First-principles data

Crystal; Space group; Case; Functional; Mean outward shift of the defect site's first shell of neighbours [Å]; Largest shift of a host atom [Å]
YCu6Ge2; P4/mmm; V_Y× center, 36-atom simulation cell; DFT (r2SCAN); -0.015; 0.041
In7GaTe3Se5; P3m1; neutral Te-on-In antisite (site 2 of 7), 48-atom cell; r2SCAN+D3(BJ); 0.115; 0.703
CsRbAg2HfSe4; P2; V_Rb× center, 36-atom simulation cell; DFT (r2SCAN); -0.025; 0.217
Sr4P2ClBr; P2/m; V_P× center (site 1 of 2), 32-atom simulation cell; DFT (r2SCAN); 0.075; 0.075
Ga5N2P3; Cm; V_Ga× center (site 5 of 5), 30-atom simulation cell; DFT (r2SCAN); -0.314; 0.343
In3AsSb2; P3m1; neutral Sb vacancy (site 1 of 4), 36-atom cell; DFT (r2SCAN); -0.282; 0.484
Pb4Sn3Te7; P-1; V_Te× center (next to 2 Pb and 4 Sn), 28-atom simulation cell; DFT (PBEsol); -0.130; 0.349
Y2Au3Al4Sn; P-4m2; Al_Y× center, 40-atom simulation cell; DFT (r2SCAN); -0.001; 0.111
Sr3GeO5; P-43m; V_Ge× center, 36-atom simulation cell; hybrid DFT (HSE06); 0.357; 0.357
InGa2P2Sb; Cm; neutral In-on-Ga antisite (next to 2 P and 2 Sb), 36-atom cell; DFT (r2SCAN); 0.137; 0.164
NbMo3As6; Cm; neutral Nb-on-Mo antisite (next to 6 As), 30-atom cell; DFT (r2SCAN); 0.035; 0.064
Zr4RhCu3; R-3m; V_Zr× center (14-fold site), 32-atom simulation cell; DFT (r2SCAN); -0.049; 0.484
Hf2ZrTiSe8; P1; V_Se× center (site 6 of 8), 24-atom simulation cell; r2SCAN+D3(BJ); 0.291; 0.351
Ti3WGeSi7; P2; V_Si× center (site 5 of 7), 36-atom simulation cell; DFT (r2SCAN); -0.023; 0.127
CsSn2Br5; Fmmm; neutral Br vacancy (4-fold site), 32-atom cell; DFT (r2SCAN); 0.241; 0.282
MgCd2S2Te; P3m1; V_Te× center, 24-atom simulation cell; DFT (r2SCAN); -0.349; 0.621
Mo2CrRuN4; P3m1; Cr_Mo× center (site 2 of 2), 32-atom simulation cell; DFT (r2SCAN); -0.052; 0.113
Zr3FeAl3Si2; P31m; Fe_Si× center, 27-atom simulation cell; DFT (r2SCAN); -0.089; 0.119
NpN; Fm-3m; V_Np× center, 32-atom simulation cell; DFT (PBEsol); 0.165; 0.165
Sc5In2AlN8; P2/m; Sc_In× center (site 2 of 2), 32-atom simulation cell; DFT (r2SCAN); -0.038; 0.046
InGa3P3As; Pm; P_In× center, 32-atom simulation cell; DFT (r2SCAN); -0.088; 0.255
HfPdCu; P4/nmm; V_Cu× center, 24-atom simulation cell; DFT (r2SCAN); 0.006; 0.255
HfPt2S3Se3; P3m1; V_S× center (site 1 of 3), 36-atom simulation cell; r2SCAN+D3(BJ); 0.021; 0.052
La2Au3Zn6; P31m; neutral Au-on-Zn antisite (8-fold site), 33-atom cell; DFT (r2SCAN); 0.055; 0.174